DFT-r2SCAN gives tetragonal CdIrZn2 in I-4m2, No. 119 a calculated electronic band gap of 0.0 eV.